First-principles data

GGA-PBEsol run on hydroxylated α-cristobalite SiO₂(101) (single silanols, 4.9 OH/nm²), band of the Si-O stretch of OH bonded to Si (mixed with the bend of OH bonded to Si; motion of the slab's own bonds; 8 modes per cell) at the reacting site before the step O-H* + SiMe3Cl → O-SiMe2Cl* + CH4, 1.6 nm² surface cell (remark: not checked against measurements; rough, from few k-points) finished: sum of the two in-plane components of the infrared intensity per cell = 960 km/mol